First-principles data

## alpha-silicon nitride in P31c, Be incorporated on the Si sublattice (Be_Si), multiplicity 6, Wyckoff letter c, fractional position 0.09, 0.83, 0.29
HSE06 hybrid DFT results
remark: further charges may be stable
transition level above valence band (0/-1): 0.79 eV
transition level below conduction band (0/-1): 5.35 eV
transition level above valence band (-1/-2): 1.65 eV
transition level below conduction band (-1/-2): 4.49 eV

## CuCo4GaS8 in F-43m, (110) surface plane, half a plane of S termination above CuCo2GaS4, from the bulk band edges
r2SCAN meta-GGA results
ionization energy: 6.23 eV

## Mg2Ge2As3P in C2, (110) surface plane, half a plane of As termination above Mg, from the bulk band edges
HSE06 hybrid DFT results
ionization energy: 5.02 eV

## trigonal magnesium bismuthide, N incorporated on the Bi sublattice (N_Bi), in the growth environment that most promotes this defect
r²SCAN+rVV10 with HSE06 band edges results
formation energy with Fermi level at valence band top (charge 0): 1.60 eV
formation energy with Fermi level at valence band top (charge -2): 2.97 eV

## YB12 in Fm-3m, dilute V solute on Y's site
r2SCAN meta-GGA results
remark: with a chemical potential of -3.45 eV for the replaced atom
heat of solution from its element: 0.48 eV

## LiHo3Ge2O8F2 in C2/c, Li vacancy (V_Li)
r²SCAN with HSE06 band edges results
remark: further charges may be stable
emission width at 300 K (electron capture at charge 0): 0.74 eV

## rock-salt BaO in Fm-3m, La on Ba's site
r²SCAN with HSE06 band edges results
remark: Its formation energy is below zero at every Fermi level, so either the crystal takes up this defect in bulk, or a competing phase that would limit it isn't listed
transition level above valence band (+1/0): 3.32 eV
transition level below conduction band (+1/0): 0.00 eV

## o-hafnium dioxide in Pca21, Sr–Sr complex (Sr_Hf–Sr_Hf)
HSE06 hybrid DFT results
metastable transition level above valence band (+1/0): 0.62 eV
metastable transition level below conduction band (+1/0): 5.46 eV
metastable transition level above valence band (-2/-3): 1.95 eV
metastable transition level below conduction band (-2/-3): 4.14 eV
metastable transition level above valence band (-3/-4): 1.58 eV
metastable transition level below conduction band (-3/-4): 4.50 eV

## C6H18FeHgN4Sb2Se5 in P-1
r²SCAN+rVV10 results
exfoliation energy: 19.4 meV/Å²
exfoliation energy: 21 meV/atom
layer ionisation energy: 3.36 eV

## Ba3AlO4F in Pnma, (010) surface plane, Ba termination above O, from the bulk band edges
r2SCAN meta-GGA results
electron affinity: -1.37 eV

## Hf2N2S in Immm, N vacancy (V_N)
r²SCAN with HSE06 band edges results
unpaired electrons (charge +3): 0.00
unpaired electrons (charge +2): 1
unpaired electrons (charge +1): 0.00
unpaired electrons (charge 0): 1
unpaired electrons (charge -1): 2
unpaired electrons (charge -2): 3

## α-Al2O3 in R-3c, F on O's site next to interstitial O
r2SCAN meta-GGA results
remark: the host may rearrange around F_O–O_i(+2); the host may rearrange around F_O–O_i(+1)
transition level above valence band (+2/+1): 0.24 eV

## NdNiAl4 in Cmcm, neutral Nd vacancy (V_Nd), Nd-rich chemical potentials
r2SCAN meta-GGA results
unrelaxed formation energy: 3.93 eV
change of net moment without 4f moments: 0.0 μB

## CaYRhPd in F-43m, neutral Ca vacancy (V_Ca), Ca-rich chemical potentials
r2SCAN meta-GGA results
remark: ends as Pd on Ca's site beside a vacancy of Pd
unrelaxed formation energy: 2.98 eV
change of net moment: 0.0 μB

## AgCuAl2Te4 in I-4, Te vacancy (V_Te)
r²SCAN+rVV10 with HSE06 band edges results
emission width at 300 K (hole capture at charge -1): 0.25 eV

## Mg4ZnO5 in C2/m, Li incorporated on the Mg sublattice (Li_Mg), 4i site at (0.2, 0, 0.8)
r²SCAN with HSE06 band edges results
remark: further charges may be stable
emission width at 300 K (electron capture at charge 0): 0.64 eV